formula  symmetry  system  method  result
ferroelectric LiTaO3  R3c  (11-20) surface, 5.1 Å film  LDA  ionization potential 6.6 eV
In5GaAl2P8  Fmm2  -  revPBE+D3(BJ)  hole mass (harmonic mean over directions) 0.226 m_e
Fe2Ni3  -  (001) film, about 13 Å thick ({110} on the underlying cubic axes), with Pt for the outermost Ni  AM05  theoretical band gap 0.0 eV
HfTiN2  P-6m2  -  PET-MAD-S 1.6 (machine-learned potential)  volume 11 Å³ per atom